Crystal & Space group & Case & Functional & Result \\
\hline
chalcopyrite cadmium germanium phosphide & - & substitutional Sn impurity at the Ge site, 1/8 substitution & MACE-MPA-0+D3(BJ) (machine-learned potential) & energy of substitution 0.05 eV \\
Ba2Zn & I4/mmm & (110) surface, 11.5 Å film & DFT-PBEsol & surface energy σ 0.43 J m-2 \\
Mg$_2$CdZn$_2$Se$_5$ & R3m, no. 160 & (11$\bar{2}$0) slab, film thickness 6.2 Å & hybrid DFT (HSE06) & ionization energy 6.33 eV \\
WO3 & Pm-3m & Ni substituting for W, 1 in 8 & DFT (r2SCAN) & energy of substitution 10.88 eV \\
ZrTa$_5$Ru$_6$ & P2/m, no. 10 & (001) slab, film thickness 6.8 Å & DFT (r2SCAN) & DOS within ~0.2 eV of E$_F$ 0.568 states/eV per atom \\
YPdAs2 & P4/nmm & - & MACE-MPA-0 (machine-learned potential) & formation energy per atom -0.92 eV/atom \\
HgZnO$_2$ & R$\bar{3}$m, no. 166 & - & hybrid DFT (HSE06) & theoretical VBM–CBM gap 2.37 eV \\
K$_3$In$_2$Br$_5$ & I4/mmm, no. 139 & - & DFT (r2SCAN) & formation energy per atom -1.57 eV/atom \\